DFT results

glassy Ga₀.₃Ge₀.₀₈Se₀.₅₅S₀.₀₇ was studied in r²SCAN (remark: a learned potential made the glass), where its static dielectric constant equals 11.7.
Within r2SCAN with HSE06's shift, glassy Ga₀.₇₉Si₀.₂₁O₁.₆ (remark: a learned potential made the glass) is found to have a refractive index at 633 nm of 1.764.
Within r²SCAN, glassy Al₀.₅La₀.₃₇Si₀.₀₈Ti₀.₀₅O₁.₅₆₅ (remark: a learned potential made the glass) is found to have a formation energy of -3.363 eV/atom.
Within r2SCAN with HSE06's shift, glassy In₀.₂Ge₀.₁₇Te₀.₀₆Se₀.₅₇ (remark: a learned potential made the glass; this method failed a lab check: Tauc gap, between like materials) is found to have a theoretical Tauc gap of 1.44 eV.
Within r2SCAN with HSE06's shift, amorphous Al38Hf34Ta28 oxide (remark: a learned potential made the glass) is found to have a theoretical Tauc gap of 4.98 eV and a refractive index at 633 nm of 1.971.
Within r²SCAN, glassy silicon aluminum oxynitride (Al/(Si+Al) = 0.29, N/(N+O) = 0.71) (remark: a learned potential made the glass) is found to have a static dielectric constant of 8.23.
Within r2SCAN+rVV10, amorphous Hf35Zr29Al20Nb16 oxide (remark: a learned potential made the glass) is found to have a density of 6.477 g/cm³, a Young's modulus of 130 GPa, a mean coordination of the cations of 6.09, a mean bond length of 2.058 Å and a formation energy of -3.45 eV/atom.
Within r2SCAN with HSE06's shift, amorphous Ta52Ba19Ti17W12 oxide (remark: a learned potential made the glass) is found to have a theoretical Tauc gap of 4.30 eV and a refractive index at 633 nm of 2.029.
Within r2SCAN with HSE06's shift, glassy Ge₀.₁Sb₀.₂Te₀.₄₈Se₀.₂₂ (remark: a learned potential made the glass) is found to have a refractive index at 1550 nm of 4.047.
glassy Al₀.₄₁Hf₀.₃₆Zr₀.₂₃O₁.₇₉₅ was studied in r²SCAN (remark: a learned potential made the glass), where its static dielectric constant equals 15.6.
glassy Sb₀.₃Te₀.₄₇Se₀.₂₃ was studied in r2SCAN with HSE06's shift (remark: a learned potential made the glass), where its refractive index at 1550 nm equals 4.572.
glassy Zr₀.₅₄Al₀.₂₃Sc₀.₂₃O₁.₇₇ was studied in r²SCAN (remark: a learned potential made the glass), where its static dielectric constant equals 19.3.
melt-quenched amorphous Fe₀.₆₅Ta₀.₁B₀.₂₅ was studied in r²SCAN (remark: a learned potential made the glass), where its density equals 8.801 g/cm³, its mean coordination equals 12.1, its mean bond length equals 2.485 Å and its formation energy equals -0.0170 eV/atom.
Within r²SCAN, glassy Si₀.₈₆P₀.₀₈La₀.₀₆O₂.₀₁ (remark: a learned potential made the glass) is found to have a static dielectric constant of 4.74.
Within r2SCAN with HSE06's shift, glassy Sn₀.₆₂Zn₀.₂₆In₀.₁₂O₁.₆₈ (remark: a learned potential made the glass) is found to have a theoretical Tauc gap of 2.09 eV and a refractive index at 633 nm of 2.092.
Within r2SCAN with HSE06's shift, amorphous Al40Si30Y30 oxynitride with 12% N (remark: a learned potential made the glass) is found to have a theoretical Tauc gap of 5.58 eV and a refractive index at 633 nm of 1.773.
Within r²SCAN, glassy Ge₀.₀₇Se₀.₆₉S₀.₂₄ (remark: a learned potential made the glass) is found to have a static dielectric constant of 7.03.
Within r2SCAN+rVV10, glassy Si-N-H (25 at.% N and 16 at.% H, balance Si, 2.250 g/cc) (remark: a learned potential made the glass) is found to have a Young's modulus of 114 GPa, a mean coordination of 3.68, a mean bond length of 2.064 Å, a formation energy of -0.302 eV/atom and a pressure of -1.7 GPa.
Within r2SCAN with HSE06's shift, glassy Ge₀.₁₄As₀.₀₇Te₀.₂₃S₀.₅₆ (remark: a learned potential made the glass) is found to have a refractive index at 1550 nm of 2.647.
glassy Ge₀.₃₄Te₀.₂₄Se₀.₄₂ was studied in r²SCAN (remark: a learned potential made the glass), where its static dielectric constant equals 12.5.
Within r2SCAN+rVV10, glassy Zr₀.₇₄Si₀.₁₆Sc₀.₁O₁.₉₅ (remark: a learned potential made the glass) is found to have a density of 4.884 g/cm³, a Young's modulus of 124 GPa, a mean coordination of the cations of 6.06, a mean bond length of 2.079 Å and a formation energy of -3.56 eV/atom.
glassy In₀.₅₇Si₀.₂₈Ge₀.₁₅O₁.₇₁₅ was studied in r2SCAN with HSE06's shift (remark: a learned potential made the glass), where its theoretical Tauc gap equals 3.21 eV and its refractive index at 633 nm equals 1.870.
Within r2SCAN with HSE06's shift, glassy La₀.₇₃Y₀.₁₈Al₀.₀₉O₁.₅ (remark: a learned potential made the glass) is found to have a theoretical Tauc gap of 5.05 eV and a refractive index at 633 nm of 2.046.
Within r²SCAN, glassy Si₀.₅₇La₀.₃₇Zn₀.₀₆O₁.₇₅₅ (remark: a learned potential made the glass) is found to have a static dielectric constant of 11.1.
Within r2SCAN with HSE06's shift, glassy Ta₀.₇₃Si₀.₂₇O₂.₃₆₅ (remark: a learned potential made the glass) is found to have a theoretical Tauc gap of 4.92 eV and a refractive index at 633 nm of 1.904.
Within r2SCAN+rVV10, amorphous Zn47Sn33W20 oxide (remark: a learned potential made the glass) is found to have a density of 6.257 g/cm³, a Young's modulus of 82.7 GPa, a mean coordination of the cations of 4.99, a mean bond length of 1.981 Å and a formation energy of -1.83 eV/atom.
Within r2SCAN+rVV10, glassy In₀.₇₃Si₀.₁₈Ga₀.₀₉O₁.₅₉ (remark: a learned potential made the glass) is found to have a density of 5.880 g/cm³, a Young's modulus of 99.4 GPa, a mean coordination of the cations of 5.16, a mean bond length of 2.057 Å and a formation energy of -2.04 eV/atom.
Within r2SCAN+rVV10, amorphous Ti76Hf24 oxide (remark: a learned potential made the glass) is found to have a density of 5.379 g/cm³, a Young's modulus of 120 GPa, a mean coordination of the cations of 5.84, a mean bond length of 1.987 Å and a formation energy of -3.40 eV/atom.
Within r2SCAN+rVV10, glassy Ge₀.₁Sb₀.₄₃Te₀.₄₇ (remark: a learned potential made the glass) is found to have a density of 5.861 g/cm³, a Young's modulus of 23.1 GPa, a mean coordination of 2.79, a mean bond length of 2.851 Å and a formation energy of 0.0473 eV/atom.
glassy silicon magnesium oxynitride (Mg/(Si+Mg) = 0.28, N/(N+O) = 0.4) was studied in r2SCAN with HSE06's shift (remark: a learned potential made the glass), where its theoretical Tauc gap equals 5.13 eV and its refractive index at 633 nm equals 1.754.
Within r2SCAN with HSE06's shift, glassy Hf₀.₅₉Si₀.₃Zr₀.₁₁O₂ (remark: a learned potential made the glass) is found to have a theoretical Tauc gap of 5.67 eV and a refractive index at 633 nm of 1.910.
Within r²SCAN, glassy Zn₀.₅₇Ga₀.₂₇In₀.₁₆O₁.₂₁ (remark: a learned potential made the glass) is found to have a static dielectric constant of 13.2.